Relaxed structures from a DFT study of C on O's site in MgZnO2 (Pmc21)

They can include metastable forms and reference structures, such as a clean host or a free molecule. Learned potentials proposed many of the starting structures, and made any amorphous part.

A periodic cell (CMg16O31Zn16, charge -1, atomic moments summing to 0.6 μB), relaxed in r2SCAN with forces of up to 0.14 eV/Å left:
64
Lattice="-6.5291 5.614 5.1527 -6.5291 5.614 -5.1527 -6.5291 -5.614 5.1527" pbc="T T T"
Mg -9.773 4.686 -2.574
Mg -6.523 4.682 -2.568
O -4.894 3.748 -2.014
O -8.154 3.757 -1.99
O -9.772 6.566 -1.997
Mg -9.768 0.872 -0.08
Mg -6.523 0.957 -0.008
Mg -3.264 0.958 -0.008
Zn -8.204 3.74 0.001
Zn -4.894 3.737 -0.027
Zn -11.426 3.759 0.005
Mg -9.78 6.621 -0.029
Zn -11.423 9.395 0.008
O -8.169 1.841 0.565
C -11.421 1.935 0.601
O -4.893 1.857 0.578
O -6.529 4.657 0.59
O -13.079 4.784 0.588
O -9.771 4.783 0.588
O -11.423 7.496 0.564
O -13.093 10.265 0.608
Zn -11.421 1.86 2.53
Mg -6.539 4.613 2.547
Mg -9.793 -0.932 2.586
Mg -6.544 -0.928 2.577
Zn -14.619 1.849 2.558
Zn -8.226 1.851 2.558
Zn -4.894 1.866 2.567
Mg -13.021 4.645 2.557
Mg -9.825 4.646 2.557
Zn -14.662 7.491 2.568
Zn -11.422 7.477 2.553
O -4.894 -1.779 3.11
O -14.662 3.742 3.138
O -8.183 3.743 3.137
O -16.271 6.483 3.104
O -8.162 -1.858 3.163
O -6.544 0.951 3.156
O -4.894 3.753 3.162
O -13.042 6.526 3.177
O -9.803 6.527 3.177
O -13.059 0.898 3.279
O -9.784 0.899 3.28
O -11.423 3.781 3.267
Mg -6.546 -4.74 5.072
Mg -6.538 1.007 5.124
Zn -14.651 3.736 5.128
Zn -8.196 3.739 5.128
Zn -8.115 -1.875 5.154
Mg -13.041 0.947 5.23
Mg -9.804 0.947 5.231
Zn -11.422 3.731 5.222
O -8.146 -3.773 5.717
O -9.79 -0.956 5.745
O -14.681 1.873 5.74
O -8.164 1.876 5.74
O -11.423 1.857 5.842
O -16.281 4.65 5.762
O -13.068 4.718 5.767
O -9.779 4.72 5.769
Mg -9.777 -1.002 7.702
Zn -14.712 1.876 7.722
Zn -11.422 1.893 7.875
O -13.102 0.87 8.257

A periodic cell (CMg16O31Zn16, charge +1, atomic moments summing to 0.6 μB), relaxed in r2SCAN with forces of up to 0.38 eV/Å left:
64
Lattice="-6.5291 5.614 5.1527 -6.5291 5.614 -5.1527 -6.5291 -5.614 5.1527" pbc="T T T"
Mg -6.561 4.545 -2.574
Mg -9.717 4.724 -2.521
O -8.169 3.675 -1.98
O -4.895 3.731 -1.959
O -9.802 6.596 -1.988
Zn -11.427 3.856 -0.237
Mg -6.52 0.945 -0.03
Mg -3.273 0.945 -0.03
Zn -8.121 3.766 -0.004
Zn -4.897 3.762 0.049
Mg -9.795 6.674 -0.029
Zn -11.425 9.402 0.017
Mg -13.083 1.026 0.1
Mg -9.768 1.026 0.099
O -13.102 4.792 0.424
O -9.751 4.791 0.423
O -4.896 1.859 0.546
O -8.124 1.886 0.603
O -11.425 7.535 0.612
O -13.062 10.357 0.618
O -6.523 4.691 0.691
C -11.426 2.444 1.13
O -11.426 3.358 2.29
Mg -13.064 4.603 2.379
Mg -9.788 4.603 2.378
Zn -4.897 1.901 2.526
Mg -9.759 -1.069 2.578
Mg -6.605 -0.89 2.632
Zn -14.687 1.873 2.583
Zn -8.165 1.873 2.583
Zn -14.681 7.414 2.611
Zn -11.425 7.457 2.589
Zn -11.426 1.256 2.702
Mg -16.313 4.653 2.656
Mg -6.538 4.654 2.657
O -4.896 -1.823 2.948
O -13.027 6.423 3.147
O -9.823 6.422 3.147
O -8.152 -1.94 3.172
O -6.521 0.982 3.165
O -14.635 3.752 3.163
O -8.217 3.752 3.163
O -4.897 3.757 3.199
O -13.172 0.773 3.281
O -9.681 0.773 3.281
O -16.348 6.541 3.281
Zn -8.201 -1.849 5.148
Mg -6.528 1.061 5.123
Zn -14.681 3.763 5.149
Zn -8.17 3.763 5.149
Mg -13.098 0.928 5.227
Mg -9.753 0.928 5.227
O -11.426 1.83 5.737
Zn -11.425 3.747 5.689
O -8.199 -3.729 5.755
O -9.799 -0.923 5.843
O -14.688 1.902 5.783
O -8.164 1.902 5.783
O -16.318 4.743 5.769
O -13.075 4.713 5.786
O -9.776 4.713 5.786
Zn -14.7 1.8 7.763
Zn -11.425 1.815 7.76
O -13.031 0.927 8.434

A periodic cell (CMg16O31Zn16, charge +1, atomic moments summing to 1.9 μB), relaxed in r2SCAN:
64
Lattice="-6.5291 5.614 5.1527 -6.5291 5.614 -5.1527 -6.5291 -5.614 5.1527" pbc="T T T"
Mg -6.528 4.639 -2.569
O -8.168 3.747 -1.989
O -4.893 3.748 -1.992
O -9.79 6.528 -1.973
Mg -9.63 0.857 -0.073
Zn -11.423 3.922 -0.074
Mg -6.5 0.963 -0.007
Mg -3.288 0.964 -0.006
Zn -8.152 3.747 -0.008
Zn -4.895 3.747 -0.007
Mg -9.784 6.593 -0.007
Zn -11.423 9.352 0
O -8.136 1.866 0.59
O -4.894 1.874 0.596
O -13.059 4.711 0.599
O -9.787 4.709 0.599
O -6.528 4.69 0.595
O -11.422 7.473 0.585
O -13.061 10.29 0.611
C -11.423 2.011 0.691
Mg -9.787 -0.975 2.582
Mg -6.54 -0.946 2.557
Mg -3.248 -0.947 2.557
Zn -14.699 1.869 2.58
Zn -8.149 1.87 2.579
Zn -4.894 1.868 2.579
Mg -6.522 4.633 2.557
Mg -13.061 4.665 2.58
Mg -9.785 4.665 2.58
Zn -14.675 7.487 2.565
Zn -11.423 7.481 2.572
Zn -11.423 1.86 2.755
O -4.894 -1.859 3.143
O -8.148 -1.869 3.163
O -13.058 0.91 3.186
O -9.788 0.909 3.186
O -6.527 0.915 3.179
O -14.685 3.749 3.161
O -8.16 3.75 3.161
O -4.893 3.749 3.17
O -11.422 3.754 3.171
O -16.322 6.521 3.15
O -13.057 6.533 3.177
O -9.789 6.532 3.178
Mg -6.687 -4.757 5.081
Zn -8.165 -1.866 5.144
Mg -6.531 0.981 5.145
Zn -14.669 3.73 5.147
Zn -8.176 3.732 5.147
Mg -13.062 0.944 5.173
Mg -9.783 0.944 5.173
Zn -11.423 3.759 5.174
O -8.18 -3.747 5.743
O -9.789 -0.925 5.747
O -14.682 1.861 5.739
O -11.422 1.863 5.719
O -8.163 1.862 5.738
O -13.056 4.704 5.744
O -9.79 4.705 5.744
O -16.312 4.675 5.762
Mg -9.794 -0.981 7.709
Zn -14.7 1.871 7.719
Zn -11.423 1.862 7.71
O -13.052 0.907 8.305

A periodic cell (CMg16O31Zn16, charge +3, atomic moments summing to 0.6 μB), relaxed in r2SCAN with forces of up to 0.29 eV/Å left:
64
Lattice="-6.5291 5.614 5.1527 -6.5291 5.614 -5.1527 -6.5291 -5.614 5.1527" pbc="T T T"
O -6.04 5.093 -4.376
Mg -6.519 4.722 -2.402
O -4.905 3.743 -1.961
O -8.16 3.774 -2.025
O -9.822 6.531 -1.973
Mg -9.659 1.075 -0.173
Zn -11.429 4.124 -0.111
Zn -11.444 9.176 -0.11
Mg -6.513 0.989 -0.016
Mg -3.296 0.991 -0.018
Zn -4.905 3.735 0.015
Zn -8.123 3.778 -0.037
Mg -9.776 6.582 -0.015
O -8.146 1.907 0.586
O -4.904 1.874 0.593
O -13.089 4.688 0.586
O -9.771 4.69 0.586
O -6.527 4.71 0.575
O -11.434 7.435 0.604
O -10.297 -0.522 0.775
C -11.432 0.28 0.993
Mg -6.545 -0.942 2.549
Mg -6.523 4.672 2.525
Mg -3.263 -0.943 2.55
Zn -14.745 1.88 2.575
Zn -8.137 1.876 2.572
Zn -4.907 1.857 2.55
Mg -13.058 4.649 2.552
Mg -9.806 4.65 2.551
Zn -14.629 7.514 2.568
Zn -11.435 7.482 2.612
Zn -11.434 1.728 2.661
Mg -9.818 -0.896 2.751
O -8.175 -1.842 3.128
O -11.431 3.658 3.066
O -16.321 6.562 3.091
O -4.904 -1.871 3.178
O -6.523 0.919 3.176
O -14.728 3.791 3.164
O -8.138 3.788 3.162
O -4.905 3.77 3.159
O -13.06 6.509 3.173
O -9.807 6.509 3.171
O -13.146 0.986 3.28
O -9.726 0.981 3.285
Mg -6.678 -4.535 4.987
Zn -14.404 3.604 5.026
Zn -8.456 3.606 5.026
Zn -8.21 -1.836 5.117
Mg -6.56 0.964 5.134
Zn -11.428 3.758 5.072
Mg -13.067 0.974 5.225
Mg -9.797 0.972 5.231
O -8.194 -3.706 5.741
O -9.808 -0.906 5.728
O -11.433 1.916 5.721
O -13.045 4.724 5.731
O -9.814 4.727 5.732
O -14.723 1.896 5.756
O -8.139 1.897 5.753
Mg -9.814 -0.942 7.678
Zn -14.764 1.896 7.725
Zn -11.438 1.889 7.67
O -13.075 0.945 8.251

A periodic cell (CMg16O31Zn16, charge +6), relaxed in r2SCAN with forces of up to 0.14 eV/Å left:
64
Lattice="-6.5291 5.614 5.1527 -6.5291 5.614 -5.1527 -6.5291 -5.614 5.1527" pbc="T T T"
O -6.133 4.906 -4.191
O -4.892 4.056 -2.552
O -8.256 3.748 -1.929
Mg -6.686 4.781 -1.884
O -9.807 6.569 -1.945
Zn -11.256 8.847 -0.704
Mg -9.554 0.762 -0.148
Mg -6.539 1.014 -0.069
Mg -3.262 1.02 -0.061
Zn -11.423 4.154 -0.125
Zn -8.315 3.644 0.028
Mg -9.718 6.544 0.018
O -6.55 4.71 0.315
Zn -4.894 3.721 0.434
O -4.902 1.852 0.488
O -11.399 7.497 0.519
O -8.193 1.813 0.619
O -10.426 -0.784 0.742
O -13.041 4.74 0.655
O -9.798 4.702 0.667
C -11.504 -1.005 1.417
Zn -4.908 1.628 2.413
Mg -6.594 4.706 2.377
Mg -6.542 -0.919 2.54
Mg -3.254 -0.915 2.548
Zn -11.412 7.345 2.479
Zn -14.727 1.906 2.589
Zn -8.132 1.901 2.589
Mg -13.06 4.729 2.605
Mg -9.782 4.712 2.617
Zn -14.687 7.554 2.567
O -4.868 3.797 2.719
Zn -11.442 2.004 3.047
O -16.329 6.521 3.122
O -13.055 6.628 3.13
O -9.777 6.615 3.139
O -8.078 -1.863 3.206
O -4.899 -1.819 3.168
O -6.529 0.943 3.194
O -9.805 1.057 3.229
O -14.741 3.83 3.164
O -8.106 3.816 3.177
O -11.427 3.876 3.221
Mg -9.662 -0.859 3.298
O -13.08 1.085 3.292
Mg -6.807 -4.84 4.992
Zn -14.395 3.61 5.033
Zn -8.413 3.623 5.059
Zn -7.977 -1.945 5.166
Mg -6.567 0.979 5.154
Mg -9.797 1.085 5.232
Zn -11.415 3.899 5.219
Mg -13.042 1.073 5.28
O -9.768 -0.895 5.44
O -13.096 4.786 5.734
O -9.738 4.792 5.741
O -8.144 -3.767 5.77
O -14.706 1.914 5.766
O -8.141 1.906 5.76
O -11.415 1.994 5.757
Mg -9.698 -0.873 7.491
Zn -14.687 1.939 7.72
Zn -11.413 1.928 7.75
O -13.036 0.9 8.269

A periodic cell (CMg16O31Zn16, charge +5, atomic moments summing to 0.4 μB), relaxed in r2SCAN with forces of up to 0.13 eV/Å left:
64
Lattice="-6.5291 5.614 5.1527 -6.5291 5.614 -5.1527 -6.5291 -5.614 5.1527" pbc="T T T"
O -6.15 4.9 -4.211
O -4.894 4.055 -2.576
O -8.245 3.753 -1.929
Mg -6.679 4.793 -1.91
O -9.807 6.574 -1.946
Zn -11.202 8.851 -0.712
Mg -9.772 0.986 -0.063
Mg -6.561 0.983 -0.069
Mg -3.237 0.992 -0.062
Zn -8.301 3.653 0.038
Zn -11.43 3.828 0.005
Mg -9.74 6.499 0.02
O -6.546 4.731 0.322
Zn -4.896 3.718 0.445
O -4.901 1.839 0.468
O -11.395 7.496 0.512
O -8.191 1.812 0.613
O -13.03 4.721 0.654
O -9.814 4.671 0.668
C -11.516 -1.018 1.384
Zn -4.909 1.623 2.399
Mg -6.592 4.74 2.416
Zn -11.414 7.324 2.473
Mg -6.531 -0.935 2.566
Mg -3.276 -0.927 2.577
Zn -14.727 1.909 2.59
Zn -8.132 1.901 2.583
Mg -13.061 4.712 2.604
Mg -9.78 4.693 2.617
Zn -14.694 7.55 2.567
Zn -11.439 2.008 2.733
O -4.86 3.804 2.706
O -13.058 6.615 3.126
O -9.78 6.598 3.134
O -8.094 -1.868 3.205
O -4.903 -1.816 3.214
O -6.528 0.942 3.183
O -9.821 1.061 3.197
O -14.752 3.827 3.169
O -8.102 3.808 3.178
O -11.428 3.854 3.218
O -16.323 6.545 3.159
Mg -9.674 -0.854 3.289
O -13.055 1.096 3.257
Mg -6.583 -4.604 5.101
Mg -6.545 0.95 5.145
Zn -14.436 3.631 5.055
Zn -8.358 3.668 5.082
Zn -7.998 -1.924 5.179
Mg -13.027 1.1 5.236
Mg -9.808 1.128 5.189
Zn -11.411 3.847 5.2
O -9.781 -0.865 5.438
O -8.127 1.91 5.745
O -8.153 -3.755 5.772
O -14.716 1.9 5.756
O -11.415 1.977 5.803
O -16.971 4.813 5.849
O -13.081 4.756 5.75
O -9.752 4.768 5.762
Mg -9.695 -0.829 7.509
Zn -14.676 1.916 7.729
Zn -11.421 1.939 7.777
O -13.042 0.916 8.324

A periodic cell (CMg16O31Zn16, charge +4), relaxed in r2SCAN with forces of up to 0.29 eV/Å left:
64
Lattice="-6.5291 5.614 5.1527 -6.5291 5.614 -5.1527 -6.5291 -5.614 5.1527" pbc="T T T"
Mg -6.704 4.469 -2.884
O -8.186 3.783 -1.977
O -9.834 6.505 -1.984
Zn -11.422 9.354 -0.083
Mg -6.57 0.947 0.012
Mg -3.298 0.915 -0.009
Mg -9.846 0.972 -0.029
Zn -11.449 3.831 -0.025
Zn -8.216 3.756 0.008
Mg -9.798 6.567 -0.024
Zn -4.91 3.746 0.393
O -13.094 10.325 0.394
O -11.51 1.898 0.505
O -8.224 1.848 0.583
O -4.917 1.846 0.561
O -13.079 4.734 0.626
O -9.822 4.719 0.608
O -11.437 7.514 0.611
O -6.577 4.626 0.676
Mg -9.601 -1.167 2.41
Zn -15.065 2.029 2.424
Zn -11.743 2.148 2.38
Zn -8.031 1.922 2.482
Zn -11.453 7.073 2.462
Mg -6.522 -0.991 2.563
Mg -3.304 -0.97 2.559
Zn -4.965 1.777 2.56
Mg -9.824 4.616 2.555
Mg -13.157 4.722 2.576
Zn -14.732 7.51 2.613
Mg -6.587 4.562 2.683
Mg -16.346 4.667 2.664
O -11.505 -0.821 3.129
O -4.907 3.672 3.101
O -11.52 3.828 3.149
O -8.105 -1.947 3.211
O -4.907 -1.842 3.175
C -11.178 0.441 3.163
O -6.591 0.876 3.177
O -14.705 3.72 3.158
O -8.249 3.683 3.158
O -16.337 6.538 3.159
O -9.812 6.499 3.186
O -13.105 6.582 3.204
O -9.896 0.647 3.333
Mg -6.563 -4.634 4.956
Mg -6.553 0.97 5.135
Zn -14.651 3.72 5.124
Zn -8.285 3.713 5.109
Zn -8.139 -1.855 5.178
Zn -11.467 3.737 5.155
Mg -9.752 0.932 5.413
O -8.156 -3.794 5.725
O -14.733 1.872 5.74
O -16.336 4.686 5.683
O -9.779 -0.966 5.835
Mg -13.064 0.935 5.827
O -11.398 1.867 5.751
O -8.134 1.892 5.783
O -13.086 4.694 5.755
O -9.837 4.682 5.752
Zn -14.765 1.843 7.734
Zn -11.372 1.947 7.763
O -13.06 0.899 8.104

A periodic cell (CMg16O31Zn16, charge +4), relaxed in r2SCAN with forces of up to 0.25 eV/Å left:
64
Lattice="-6.5291 5.614 5.1527 -6.5291 5.614 -5.1527 -6.5291 -5.614 5.1527" pbc="T T T"
O -8.232 3.717 -1.968
O -4.814 3.694 -1.96
Mg -6.522 4.528 -1.955
O -9.801 6.509 -1.985
Zn -11.147 9.174 -0.059
Mg -9.791 0.931 -0.03
Mg -3.386 0.935 -0.03
Mg -6.588 0.962 0.029
Zn -8.302 3.664 0.003
Zn -4.769 3.65 0.013
Zn -11.496 3.888 -0.039
Mg -9.816 6.506 -0.021
Mg -13.081 6.559 0.039
O -6.546 4.694 0.27
O -11.71 1.595 0.489
O -8.232 1.848 0.644
O -4.961 1.843 0.648
O -9.854 4.649 0.614
O -13.093 4.675 0.637
O -11.436 7.437 0.604
O -12.888 -0.019 1.417
C -12.158 1.016 1.604
Zn -15.043 2.042 2.369
Mg -6.516 4.475 2.364
Mg -6.552 -0.951 2.594
Mg -3.277 -0.97 2.567
Mg -9.779 -0.935 2.586
Zn -8.128 1.825 2.611
Zn -4.952 1.822 2.611
Mg -13.067 4.649 2.603
Mg -16.339 4.681 2.631
Mg -9.802 4.656 2.567
Zn -11.476 7.439 2.592
Zn -14.677 7.465 2.617
O -8.164 -1.869 3.164
O -4.92 -1.899 3.176
O -6.532 0.896 3.236
Zn -11.313 1.908 3.166
O -14.706 3.725 3.167
O -4.923 3.745 3.198
O -11.415 3.792 3.227
O -8.133 3.773 3.179
O -13.086 6.514 3.218
O -9.828 6.498 3.178
O -16.362 6.552 3.177
O -9.693 0.889 3.31
Mg -6.859 -4.679 4.672
Zn -8.502 3.541 5.048
Zn -8.177 -1.836 5.125
Zn -14.678 3.761 5.145
Zn -11.498 3.852 5.208
Mg -9.745 0.859 5.264
O -8.255 -3.759 5.623
O -11.419 1.873 5.559
O -14.79 1.893 5.687
O -9.792 -0.974 5.845
Mg -13.119 0.998 5.812
O -8.159 1.858 5.796
O -16.34 4.72 5.762
O -13.111 4.713 5.793
O -9.806 4.704 5.764
Zn -14.939 1.974 7.645
Zn -11.355 1.91 7.663
O -13.098 0.85 7.896

A periodic cell (CMg16O31Zn16, charge +2), relaxed in r2SCAN with forces of up to 0.36 eV/Å left:
64
Lattice="-6.5291 5.614 5.1527 -6.5291 5.614 -5.1527 -6.5291 -5.614 5.1527" pbc="T T T"
Mg -6.509 4.73 -2.666
O -8.12 3.791 -2.033
O -4.913 3.825 -1.993
O -9.975 6.353 -1.482
C -8.802 6.897 -1.409
O -8.408 7.181 -0.158
Mg -3.292 0.92 -0.09
Mg -9.741 0.929 -0.014
Mg -6.508 0.919 0.026
Zn -11.4 3.709 -0.02
Zn -8.149 3.689 -0.039
Zn -4.893 3.762 -0.018
Zn -11.395 9.34 -0.022
O -11.374 1.829 0.432
O -12.994 4.735 0.545
O -13.031 10.316 0.51
O -8.12 1.825 0.575
O -4.855 1.843 0.578
O -6.541 4.644 0.613
O -9.761 4.521 0.714
Mg -10.059 6.402 0.704
O -11.578 7.534 0.681
Zn -14.036 1.883 2.365
Mg -3.27 -1.031 2.55
Mg -9.805 -0.923 2.531
Zn -11.611 1.773 2.499
Zn -8.214 1.832 2.543
Zn -5.04 1.917 2.518
Mg -12.956 4.697 2.507
Mg -6.527 -0.976 2.556
Mg -6.509 4.551 2.589
Zn -14.682 7.473 2.564
Mg -9.745 4.461 2.658
Zn -11.597 7.596 2.654
O -9.829 6.496 2.931
O -14.597 3.771 2.985
O -4.898 -1.865 3.142
O -8.181 -1.808 3.146
O -6.542 0.9 3.134
O -9.877 0.951 3.097
O -4.827 3.719 3.14
O -11.418 3.699 3.165
O -8.095 3.675 3.228
O -16.282 6.486 3.174
O -13.077 6.514 3.227
Zn -14.66 3.946 4.912
Mg -6.439 -4.694 5.024
Mg -9.85 0.975 5.071
Mg -6.59 0.984 5.103
Zn -11.423 3.714 5.116
Zn -8.137 -1.757 5.189
Zn -8.145 3.716 5.204
O -8.128 -3.756 5.424
O -9.808 -0.893 5.694
Mg -13.097 0.946 5.715
O -8.222 1.84 5.738
O -16.269 4.633 5.706
O -13.067 4.633 5.738
O -9.795 4.72 5.745
O -11.439 1.873 5.764
Mg -9.749 -0.967 7.644
Zn -11.294 1.893 7.748
O -13.09 0.915 8.031
Zn -14.724 1.928 8.265

A periodic cell (CMg16O31Zn16, charge +2), relaxed in r2SCAN with forces of up to 0.22 eV/Å left:
64
Lattice="-6.5291 5.614 5.1527 -6.5291 5.614 -5.1527 -6.5291 -5.614 5.1527" pbc="T T T"
C -8.649 6.949 -2.954
Mg -6.478 4.64 -2.611
O -9.78 6.509 -2.421
O -8.113 3.794 -2.013
O -4.853 3.778 -2.025
Mg -3.53 0.769 -0.151
Mg -6.592 0.961 -0.062
Mg -9.732 6.589 -0.093
Mg -9.808 0.983 0.03
Zn -11.365 3.734 0.039
Zn -8.094 3.751 -0.022
Zn -4.849 3.759 -0.047
Mg -12.983 6.607 -0.023
Zn -11.39 9.398 -0.006
O -4.969 1.878 0.492
O -9.727 4.745 0.499
O -11.331 7.497 0.496
O -11.473 1.857 0.628
O -8.175 1.886 0.584
O -13.009 4.715 0.576
O -6.465 4.676 0.636
O -13.042 10.336 0.589
O -2 1.483 0.906
Mg -3.267 -1.17 2.441
Zn -5.098 1.992 2.416
Mg -12.934 4.738 2.541
Mg -9.688 4.666 2.477
Zn -11.378 7.521 2.493
Mg -6.467 -0.956 2.558
Mg -9.76 -0.927 2.565
Zn -8.154 1.873 2.565
Mg -16.202 4.638 2.612
Mg -6.465 4.655 2.619
Zn -14.643 7.489 2.571
Zn -11.411 1.831 2.683
O -11.31 3.81 3.092
O -8.092 3.75 3.133
O -9.749 6.544 3.094
O -12.986 6.589 3.133
O -8.122 -1.876 3.16
O -4.877 -1.865 3.212
O -9.747 0.921 3.212
O -6.503 0.912 3.166
O -14.513 3.817 3.212
O -4.811 3.75 3.155
O -16.251 6.521 3.216
Zn -13.706 1.999 3.264
Zn -8.128 -1.573 5.067
Zn -11.441 3.671 5.059
Zn -8.127 3.717 5.105
Mg -6.555 -4.657 5.157
Mg -9.734 0.988 5.186
Zn -14.65 3.861 5.192
Mg -12.898 0.944 5.474
O -14.611 1.877 5.594
O -8.084 1.858 5.743
O -9.801 4.583 5.666
O -9.758 -0.918 5.78
O -16.297 4.72 5.763
O -12.986 4.72 5.75
O -11.303 1.891 5.875
Zn -14.689 1.886 7.663
Zn -11.354 1.86 7.845
O -13.072 0.946 8.324

A periodic cell (CMg16O31Zn16, charge +4), relaxed in r2SCAN with forces of up to 0.19 eV/Å left:
64
Lattice="-6.5291 5.614 5.1527 -6.5291 5.614 -5.1527 -6.5291 -5.614 5.1527" pbc="T T T"
Mg -9.777 4.665 -2.567
Mg -6.55 4.779 -2.608
O -8.094 3.825 -1.953
O -9.697 6.543 -1.97
Mg -9.86 1.145 -0.18
Zn -11.597 9.317 -0.139
Mg -6.571 0.922 -0.003
Mg -3.281 0.937 0.012
Mg -13.082 0.969 0.022
Zn -11.445 3.782 0.049
Zn -8.26 3.805 0.011
Mg -9.798 6.579 -0.012
O -4.931 1.781 0.615
O -11.46 1.884 0.637
O -8.211 1.872 0.572
Zn -5.194 3.606 0.629
O -13.118 4.741 0.56
O -9.846 4.738 0.641
O -6.652 4.791 0.636
O -11.433 7.529 0.591
O -13.059 10.323 0.602
Mg -9.553 -1.073 1.947
Zn -7.931 2.01 2.486
Mg -13.108 4.672 2.514
Zn -11.409 7.179 2.489
Mg -6.503 -0.945 2.565
Zn -4.824 1.739 2.624
Zn -14.55 1.79 2.565
Zn -11.982 1.899 2.57
Mg -9.854 4.585 2.595
Mg -6.663 4.767 2.632
Zn -14.555 7.599 2.609
O -5.002 3.733 2.949
O -16.338 6.599 2.884
O -14.699 3.71 3.032
O -8.198 -1.83 3.081
O -11.513 3.707 3.138
Mg -16.355 4.646 3.149
O -4.886 -1.805 3.225
O -6.529 0.92 3.166
O -8.21 3.74 3.195
O -13.051 6.527 3.193
O -9.801 6.493 3.194
O -11.188 -1.377 3.282
O -9.986 0.512 3.357
C -10.465 -0.514 3.959
Zn -7.973 -1.984 5.014
Zn -14.511 3.664 4.967
Mg -6.561 0.982 5.12
Zn -11.448 3.788 5.117
O -10.198 -0.747 5.211
Mg -13.126 1.037 5.239
Zn -8.211 3.781 5.177
O -16.366 4.75 5.222
O -8.2 -3.73 5.721
O -14.759 1.929 5.764
O -11.531 1.942 5.781
O -8.099 1.931 5.786
O -13.108 4.697 5.761
O -9.829 4.69 5.772
Mg -9.811 1.136 5.884
Zn -14.742 1.86 7.739
Zn -11.589 1.998 7.765
O -13.111 0.979 8.38

A periodic cell (CMg40O79Zn40, atomic moments summing to 1.2 μB), relaxed in r2SCAN:
160
Lattice="13.0582 0 0 6.5291 5.614 -10.3053 6.5291 11.228 5.1527" pbc="T T T"
Mg 6.529 4.535 -7.768
Mg 9.807 4.657 -7.725
Mg 13.058 4.655 -7.724
Mg 16.31 4.659 -7.724
Zn 8.26 7.44 -7.713
Zn 17.859 7.445 -7.711
Zn 11.467 7.506 -7.739
Zn 14.646 7.505 -7.74
Mg 19.587 10.222 -7.722
Mg 9.808 10.283 -7.732
Mg 13.057 10.295 -7.736
Mg 16.306 10.283 -7.731
C 6.529 6.667 -7.239
O 9.892 6.522 -7.115
O 13.057 6.523 -7.118
O 16.224 6.525 -7.116
O 11.438 9.382 -7.138
O 14.675 9.382 -7.138
O 17.917 9.363 -7.141
O 21.256 9.359 -7.143
O 19.588 12.112 -7.127
O 13.055 12.161 -7.124
O 16.316 12.154 -7.124
O 22.854 12.152 -7.125
Zn 4.887 3.749 -5.151
Zn 8.172 3.75 -5.152
Zn 8.169 9.357 -5.155
Zn 17.941 9.359 -5.153
Mg 13.057 12.191 -5.151
Mg 16.322 12.184 -5.151
Mg 19.588 12.168 -5.154
Mg 22.851 12.184 -5.152
Zn 14.7 14.975 -5.16
Zn 24.468 14.978 -5.161
Zn 11.429 3.746 -5.148
Zn 14.687 3.745 -5.148
Mg 9.809 6.575 -5.148
Mg 13.057 6.572 -5.15
Mg 16.305 6.576 -5.149
Zn 11.425 9.362 -5.146
Zn 14.682 9.363 -5.146
Zn 17.956 14.963 -5.143
Zn 21.214 14.964 -5.144
Mg 6.529 6.591 -5.02
O 6.529 4.695 -4.551
O 11.433 7.485 -4.552
O 14.68 7.485 -4.552
O 11.423 13.096 -4.562
O 14.692 13.094 -4.561
O 17.959 13.079 -4.561
O 21.216 13.08 -4.56
O 13.056 15.916 -4.564
O 9.797 4.702 -4.548
O 13.058 4.7 -4.545
O 16.32 4.702 -4.55
O 8.185 7.484 -4.531
O 17.93 7.484 -4.532
O 9.795 10.315 -4.54
O 13.055 10.32 -4.543
O 16.316 10.314 -4.54
O 19.586 10.295 -4.549
O 16.327 15.923 -4.547
O 19.586 15.923 -4.546
O 22.843 15.925 -4.547
Zn 4.901 1.87 -2.577
Zn 8.164 1.87 -2.577
Zn 11.43 1.868 -2.555
Zn 14.688 1.868 -2.554
Mg 6.529 4.648 -2.57
Mg 9.796 4.661 -2.576
Mg 13.058 4.658 -2.572
Mg 16.32 4.661 -2.577
Zn 11.431 7.488 -2.567
Zn 14.678 7.487 -2.568
Mg 9.792 10.267 -2.568
Mg 13.058 10.27 -2.572
Mg 16.324 10.267 -2.568
Mg 19.588 10.265 -2.575
Zn 11.415 13.067 -2.572
Zn 14.707 13.069 -2.572
Zn 17.965 13.087 -2.568
Zn 21.22 13.087 -2.567
Zn 8.179 7.489 -2.543
Zn 17.935 7.489 -2.545
O 4.895 3.753 -1.993
O 8.164 3.754 -1.992
O 11.424 3.757 -1.989
O 14.692 3.757 -1.988
O 6.528 6.53 -1.989
O 9.803 6.529 -1.961
O 13.055 6.528 -1.962
O 16.31 6.53 -1.964
O 8.16 9.37 -1.973
O 11.427 9.369 -1.98
O 14.689 9.369 -1.981
O 17.957 9.37 -1.974
O 9.789 12.134 -1.96
O 13.061 12.143 -1.97
O 16.334 12.136 -1.962
O 19.591 12.133 -1.965
O 11.409 14.956 -1.988
O 14.708 14.957 -1.988
O 17.96 14.966 -1.985
O 21.215 14.967 -1.985
Mg 6.53 0.95 -0.011
Mg 3.286 0.951 -0.011
Mg 9.775 0.953 -0.009
Zn 4.899 3.751 -0.002
Zn 8.165 3.751 -0.001
Zn 11.421 3.753 0.002
Zn 14.701 3.752 0.003
Mg 6.53 6.578 -0.009
Mg 9.798 6.577 0.008
Mg 13.059 6.56 0.011
Mg 16.32 6.576 0.005
Zn 8.161 9.368 0.016
Zn 11.433 9.356 0.009
Zn 14.692 9.357 0.008
Zn 17.963 9.368 0.015
Mg 9.793 12.184 0.013
Mg 13.061 12.185 0.004
Mg 16.329 12.185 0.011
Mg 19.59 12.187 0.008
Mg 13.059 0.981 0.055
O 1.675 1.875 0.576
O 4.911 1.869 0.576
O 8.149 1.869 0.576
O 11.386 1.877 0.576
O 3.275 4.707 0.603
O 6.531 4.708 0.595
O 9.788 4.707 0.604
O 13.061 4.687 0.609
O 8.161 7.48 0.585
O 11.431 7.475 0.596
O 14.688 7.475 0.593
O 17.957 7.48 0.584
O 9.801 10.309 0.608
O 13.062 10.313 0.608
O 16.322 10.31 0.608
O 19.59 10.32 0.625
O 11.429 13.094 0.586
O 14.693 13.095 0.585
O 17.959 13.091 0.601
O 21.22 13.091 0.602
Zn 4.893 7.492 2.575
Zn 8.158 7.492 2.577
Zn 11.437 7.469 2.586
Zn 14.679 7.471 2.581
Mg 6.529 10.29 2.599
Mg 9.802 10.266 2.577
Mg 13.058 10.265 2.579
Mg 16.314 10.267 2.576
O 8.164 9.373 3.162
O 11.43 9.355 3.171
O 14.687 9.356 3.17
O 17.951 9.373 3.161
O 9.802 12.139 3.171
O 13.06 12.14 3.171
O 16.317 12.139 3.173
O 19.588 12.155 3.22
